First-principles data

## BiGaCdTe in R3m, rhombohedral
GGA-PBEsol results
remark: without LO-TO splitting
highest Γ-point phonon frequency: 186 cm-1